compound  space group  system  method  remark  surface energy [J m⁻²]
tetragonal NbZr2CN2  I4/mmm  (0 0 1) surface plane, 13.7 Å film  LDA  doubtful: it includes the strain energy of another functional's geometry  1.49